Simulation summary

Formula  System  Method  Nearest-neighbor Y–N distance (3 N atoms) [Å]  Radial force constant k_r between Y and each of its 3 nearest N neighbours [eV/Å²]  Y–N distance (4th nearest N atom) [Å]  k_stretch(Y–N) for the 4th nearest N [eV/Å²]
AlN  point defect Y_{Al}, charge state q = 0  DFT (r2SCAN)  2.15  11.6  2.20  9.1